[LAK ΔSCF on r2SCAN geometries] amorphous InGaZnO4 quenched at 270 K/ps, metal atom (of those within 4 Å) whose 1s level changes most at an O vacancy (charge +2) (remark: not checked against measurements; a learned potential made the glass; some sites include a lasting rearrangement of the glass): 1σ spread of the Zn 2p core-level binding-energy shift over 12 sites where that atom is Zn = 0.38 eV
[r2SCAN] 4H-SiC, hydrogen-titanium pair (H_i–Ti_Si), k configuration on the Si sublattice, M(q = +1) = 0 μ_B, M(q = 0) = 1 μ_B (remark: one charge is never the lowest (negative U)): configuration coordinate displacement ΔQ for the +1/0 transition = 3.04 amu^½ Å, ΔR_max between charge states +1 and 0 = 0.76 Å
[PBEsol] diffusion of the pair of substitutional C and a vacancy on Si sites along the (112)[1-10] symmetric tilt grain boundary in C11b WSi2 (remark: not checked against measurements): defect segregation energy with respect to bulk WSi2 (negative = bound) = -3.69 eV
[PBEsol on HSE06 geometries] HfO2 (Pca21), F on O's site next to Ti on Hf's site, charge -1, spin 1, on the O site with 3 Hf at a mean 2.10 Å, about C1 symmetry, nucleus: O with 3 Hf at 2.10 to 2.16 Å and 1 Ti at 2.19 Å, 2.19 Å from the atom with the most spin (remark: the electron may be partly the host's own): ¹⁷O A_iso = 1.74 MHz, uniaxial hyperfine constant b of the oxygen-17 nucleus (A∥ = a + 2b) = -1.38 MHz, net spin within the atom's Voronoi cell = 0.043 electrons
[r2SCAN+rVV10] Pca2₁ Hf0.5Zr0.5O2, epitaxially strained to the (011) plane of the polar phase at -2% biaxial strain, in its own lowest-energy orientation, single Hf16Zr16O64 SQS: Hf effective coordination number = 6.8, mean Hf bond length = 2.120 Å, Zr effective coordination number = 6.8, mean Zr bond length = 2.133 Å, O effective coordination number = 3.4, mean O bond length = 2.125 Å
[RPBE//rev-vdW-DF2] cyclo[C(CH3)(O)CHCHCHCH]* + * → cyclo[C(CH3)(O)CHCCHCH]* + H* over Rh(100): forward activation barrier from the adsorbed reactant = 1.02 eV
[RPBE//r2SCAN+rVV10] bare TiN(100), reaction TiCl4 → TiCl3* + Cl* (dissociative adsorption), 1.16 nm² cell (remark: not checked against measurements): adsorption energy before reaction, E(adsorbed) − E(separated) = -2.08 eV
[PBEsol on rescaled r2SCAN geometries] Re (P63/mmc), cleavage fracture on (0001) planes, cleaved between atomic layers spaced 2.23 Å apart (remark: not checked against measurements; in r2SCAN the structure is unstable, or nearly so, even before it's strained; may depend on the slab's thickness): work of cleavage into two relaxed (1×1) surfaces = 6.00 J m-2